DFT results

a single F adatom on W(100) was studied in r²SCAN+rVV10 (remark: the slab's magnetism may be an artefact), where its distance to the nearest W atom (at its lowest site) equals 2.13 Å, its height above the clean surface's outermost atom (at its lowest site) equals 1.69 Å, its Bader charge (at its lowest site) equals -0.74 e and its magnitude of its Hirshfeld spin moment (at its lowest site) equals 0.00 μB.
Within r²SCAN+rVV10, a single Bi adatom on bare W-terminated WC(0001) is found to have a distance to the nearest W atom (at the easiest hop's saddle) of 2.69 Å, a height above the clean surface's outermost atom (at the easiest hop's saddle) of 2.35 Å, a Bader charge (at the easiest hop's saddle) of -0.20 e and a magnitude of its Hirshfeld spin moment (at the easiest hop's saddle) of 0.00 μB.